First-principles data

With SevenNet-0 (machine-learned potential), we obtain for BaSrNb2O6 (space group P4/mmm) a shear modulus (Hill average) of 69.53 GPa, a Young's modulus (Hill average) of 183.4 GPa, an elastic constant C11 of 302.8 GPa, an elastic constant C12 of 102.9 GPa, an elastic constant C13 of 101.6 GPa and an elastic constant C33 of 301.4 GPa.
Calculations on Cd2ZnSeTe2 (space group No. 156) with Stillinger-Weber (force field) yield a shear modulus (Hill average) of 24.06 GPa, a Young's modulus (Hill average) of 62.27 GPa, an elastic constant C11 of 83.46 GPa, an elastic constant C12 of 33.93 GPa, an elastic constant C13 of 32.20 GPa and an elastic constant C33 of 90.53 GPa.
With MACE-MPA-0 (machine-learned potential), we obtain for HfCr3N4 (space group No. 65) a shear modulus (Hill average) of 78.15 GPa, a Young's modulus (Hill average) of 208.4 GPa, a Poisson's ratio (Hill average) of 0.334, a longitudinal speed of sound in a polycrystal of 6.064 km/s, a transverse speed of sound in a polycrystal of 3.030 km/s and an elastic Debye temperature of 477.5 K.
Calculations on B2 LuMg (space group Pm-3m) with MACE-MPA-0 (machine-learned potential) yield a shear modulus (Hill average) of 23.32 GPa, a Young's modulus (Hill average) of 60.03 GPa, an elastic constant C11 of 61.67 GPa, an elastic constant C12 of 39.57 GPa, an elastic constant C44 of 38.26 GPa and a Poisson's ratio (Hill average) of 0.287.